DFT results

Formula; System; Method; Remark; Log10 of the rate constant of the reaction from the adsorbed state in s⁻¹ (250 °C)
a-SiO₂ with an OH site density of 4.1 sites/nm²; "reaction [C2H3O2]* + Ru(dmpd)2 → dmpd* + [C2H3O2]Ru(dmpd) (Ru(dmpd)2 = bis(2,4-dimethylpentadienyl)ruthenium) at a full inhibitor layer of acetic acid (bound by AcOH + OH* → C2H3O2* + H2O; 3.4 per nm²), 1.45 nm² cell, gas at 10 Pa"; transition-state theory on ωB97M-V//r2SCAN+rVV10; "not checked against measurements; a higher saddle may lie on the way; from a constrained structure, not a true saddle; one patch of a glass that a learned potential made; the slab has a lower form; with estimated vibrations"; -20.5
amorphous Si3N4 with 4.3 NH2 and 4.3 NH per nm²; "reaction N-[C2H6ClSi]* + HfCl4 → N-HfCl3* + [C2H6ClSi]Cl at a full inhibitor layer of dichlorodimethylsilane (bound by SiMe2Cl2 + H* → SiC2H6Cl* + HCl; 2.6 per nm²), less one molecule per cell,, 1.16 nm² cell, gas at 10 Pa"; transition-state theory on ωB97M-V//r2SCAN+rVV10; "not checked against measurements; an unconfirmed saddle; its edge-sharing tetrahedra may be unusually reactive; one patch of a glass that a learned potential made; the slab has a lower form; with estimated vibrations"; -19.8